Simulation summary

We ran PBE0-D4//rev-vdW-DF2 on Zr(C5H5)2Cl2(cr) (molecular crystal, space group P-1, Z = 4 in the primitive cell) (remark: the same calculation in rev-vdW-DF2 missed its lab check on differences between like compounds; melting and decomposition are ignored; this method overstates metal-organics' vapor pressures, on average over tenfold) and found that its log10 VP (Pa, 25 °C) is -1.1, its log10 VP (Pa, 100 °C) is 2.3, its log10 VP (Pa, 150 °C) is 3.8, its log10 VP (Pa, 200 °C) is 5.0 and its equilibrium sublimation temperature at p = 1 Torr is 369 K.

We ran r²SCAN+rVV10 on cation-codoped polar orthorhombic ZrO2 containing Y (6.25% of cation sites) and Ta (6.25% of cation sites) ((001) film, biaxial strain ε = -2%, one Zr28Y2Ta2O64 quasirandom cell, lowest-lying unconstrained +P to −P path found, 32 f.u.) and found that its saddle-point volume per cation site is 33.15 Å³ and its calculated band-gap energy (at the transition state) is 4.2 eV.

When a parallel WSe2 bilayer whose stacking order changes from AbA BcB to AbA CaC as one layer slides over the other (vertical pressure Pz = 8 GPa, site labels in bottom-up order, uppercase anions) is calculated with rev-vdW-DF2 (remark: not checked against measurements; sensitive to the choice of valence shells), the EDW (shear wall, FK model) is 1.880 eV/nm, the tensile domain wall energy γDW from the Frenkel-Kontorova model is 2.938 eV/nm and the tensile domain wall width (Frenkel-Kontorova model) is 3.19 nm.

When a Zn atom (bonded to 4 O; 2.57 Å from the defect) at interstitial H (charge +1; as a hydroxyl; nearest metals Ga at 2.4 Å, Ga at 2.6 Å, Zn at 2.6 Å, Zn at 2.6 Å and Zn at 2.6 Å) in amorphous ternary oxide containing gallium and zinc in a mole ratio of 1 to 1 is calculated with LAK on r²SCAN geometries (remark: such values missed their lab check; a learned potential made the glass; includes a lasting rearrangement of the glass), the ⁶⁷Zn NMR quadrupolar coupling parameter C_Q is 30.6 MHz.

We ran ωB97M-V//ωB97X-D3(BJ) on the gas-phase reaction BClI⁻ → BCl⁻ + I (remark: not checked against measurements) and found that its energy of dissociation at 0 K is 3.58 eV.

We ran HSE06 on r²SCAN geometries on a Ga atom (bonded to 4 O; 2.91 Å from the defect) at an O vacancy holding one H (charge -1; as H on metal; the missing O was bonded to 1 In, 1 Ga and 2 Zn; nearest metals Ga at 1.5 Å, Zn at 1.9 Å, Zn at 2.6 Å, In at 2.7 Å and Ga at 3.6 Å) in amorphous oxide with a metal composition of In:Ga:Zn = 1:3:2 (remark: such values missed their lab check; a learned potential made the glass; it may ionize in a larger cell; metals trap two of the electrons, and in HSE06 such forms are almost never as stable as charge +1) and found that its ⁷¹Ga C_Q is 15.8 MHz.

We ran r²SCAN + T-matrix on an As dopant on an In site in ZB indium phosphide (defect charge of +2) (remark: not checked against measurements; the defect's scattering is probably a little low; a weak resonance can come from the cell's size) and found that its phonon frequency at the scattering resonance is 2.9 THz.

When Hf(MeCp)2Me(OMe) adsorbed on 4H-SiC(0001), with one OH on each top Si atom (not dissociated, surface concentration 0.56E14 cm-2) is calculated with rev-vdW-DF2//r²SCAN+rVV10 (remark: not checked against measurements; an idealized termination), the adsorption energy E_ads (negative = exothermic) is -0.63 eV.

We ran DFT-r2SCAN on a Zr dopant on a Si site in beta-silicon nitride (charge-neutral) and found that its zirconium–nitrogen distance for the 3 closest nitrogen neighbors is 2.00 angstrom, its force constant k of the Zr–N stretch (3 nearest N atoms) is 18.1 eV/Å², its Zr–N distance (4th nearest N atom) is 2.02 angstrom and its bond-stretching force constant k between Zr and its 4th closest N atom is 16.1 eV/Å².

We ran r²SCAN+rVV10 on wurtzite AlN alloyed with Gd at 33.3% of the cation sites (zero stress, one Al32Gd16N48 special quasirandom structure (SQS)) (remark: not checked against measurements) and found that its lattice constant a is 3.350 angstrom and its cell parameter c is 5.236 angstrom.

We ran DFT (LDA) on wurtzite AlN co-doped with Ga (8.33% of cation sites) and Gd (8.33% of cation sites) (zero stress, one Al40Ga4Gd4N48 special quasirandom structure (SQS)) (remark: the same calculation in r2SCAN+rVV10 missed its lab check) and found that its electromechanical coupling factor kt² is 7.8 %.

When a cluster of 4 Ni atoms on α-cristobalite SiO2(101) with 4.9 surface F per nm² (lowest-lying isomer found, unreacted with the support) is calculated with rev-vdW-DF2 (remark: the same calculation in r2SCAN+rVV10 missed its lab check; the program warned about an electronic state), the mean adsorption energy per atom relative to free atoms (positive = exothermic) is 2.46 eV.

We ran harmonic transition-state theory on r²SCAN+rVV10//rev-vdW-DF2 on the reaction TiI4* + SiCl3* → TiI3* + SiCl3I* on Si-terminated C49-TiSi2(021) (axes a < c < b) (remark: the same calculation in rev-vdW-DF2 missed its lab check on barriers; the surface itself rearranges; close to its periodic image, so may depend on the cell's size; further bonds break past the saddle) and found that its base-10 logarithm of the per-site forward rate constant in s⁻¹ at 200 °C and unit coverages is 1.0, its base-10 logarithm of the per-site forward rate constant in s⁻¹ at 300 °C and unit coverages is 3.1 and its base-10 logarithm of the per-site forward rate constant in s⁻¹ at 400 °C and unit coverages is 4.5.

We ran RPA@PBEsol//r²SCAN+rVV10 on NH3 on the Ge(100)-(2×1):Cl surface, one Cl on every dimer atom (not dissociated, surface concentration 0.78E14 cm-2) (remark: not checked against measurements) and found that its adsorption energy E_ads (negative = exothermic) is -0.30 eV.

When SiH4/NiAl(110), clean surface (not dissociated, surface concentration 1.08E14 cm-2) is calculated with r²SCAN+rVV10 (remark: this method missed its lab check; partly dissociated, with a bond stretched by over 18%), the adsorption energy E_ads (negative = exothermic) is -1.18 eV.

When a Zn atom (bonded to 4 O; 2.45 Å from the defect) at an O vacancy holding one H (charge -1; as H on metal; the missing O was bonded to 1 In and 3 Zn; nearest metals Zn at 1.5 Å, Zn at 1.7 Å, Zn at 1.8 Å, Zn at 2.6 Å and Zn at 2.9 Å) in amorphous ternary oxide containing indium and zinc in a mole ratio of 1 to 3 is calculated with HSE06 on r²SCAN geometries (remark: such values missed their lab check; a learned potential made the glass; metals trap two of the electrons, and in HSE06 such forms are almost never as stable as charge +1), the ⁶⁷Zn NMR quadrupolar coupling parameter C_Q is 10.6 MHz.